Simulation summary

TlSe-type InGaSe2 (No. 140) was studied in r2SCAN+rVV10, where its magnetic moment per atom equals 0.00 μB per atom.
Within r2SCAN+rVV10, Zn5SbTe3Br (No. 1) is found to have a magnetic moment per atom of 0.00 μB per atom.
Within r2SCAN, CsLi4BrCl4 (No. 38) is found to have a magnetic moment per atom of 0.00 μB per atom.
Within PBEsol, LiMgInSn (No. 99) is found to have a magnetic moment per atom of 0.00 μB per atom.
Within r2SCAN, Ti3In4 (No. 139) is found to have a magnetic moment per atom of 0.00 μB per atom.
Within r2SCAN, Na2ZnCl4 (No. 121) is found to have a magnetic moment per atom of 0.00 μB per atom.
Sc2Sn3S7 (No. 12) was studied in r2SCAN+rVV10, where its magnetic moment per atom equals 0.00 μB per atom.
Within r2SCAN+rVV10, Li2Te (No. 129) is found to have a magnetic moment per atom of 0.00 μB per atom.
tetragonal AgI was studied in r2SCAN+D4, where its magnetic moment per atom equals 0.00 μB per atom.
Pa3Ir3Sb4 (I-43d) was studied in r2SCAN, where its magnetic moment per atom equals 0.00 μB per atom.
Within r2SCAN, Cs2LaF5 (No. 119) is found to have a magnetic moment per atom of 0.00 μB per atom.
Na2Li3AuO4 (C2/m) was studied in r2SCAN+rVV10, where its magnetic moment per atom equals 0.00 μB per atom.